Calculated properties

Task: estimate the hybrid DFT (HSE06) result for the (100) surface of Ag4Mg2Sr in I4/mmm, tetragonal (10.7 Å thick layer) (remark: doubtful: it includes the strain energy of another functional's geometry).
Answer: specific surface energy 0.87 J/m²

Task: estimate the DFT (PBEsol) result for the (100) surface of CuCa2F8 in C2/m, monoclinic (13.3 Å thick layer).
Answer: specific surface energy 0.50 J/m²